Computed values

Crystal; Space group; System; Theory; Remark; Result
ordered W0.5Mo0.5O2; Cmmm, #65; -; LDA; -; total density of states (TDOS) at EF 0.295 states/eV per atom
WNbS2Te2; P3m1; -1% uniaxial strain along [11-20]; rVV10; -; "total density of states (TDOS) at EF 0.851 states/eV per atom; E_strain 0.955 meV atom⁻¹; uniaxial stress (tension positive) -1.311 GPa"
WReTe4; P-6m2; at 3 GPa; optB86b-vdW; doubtful: the k-mesh, or the interpolation on it, may be too coarse; total density of states (TDOS) at EF 0.674 states/eV per atom
WC-type niobium nitride; -; -; r2SCAN+rVV10; -; total density of states (TDOS) at EF 0.084 states/eV per atom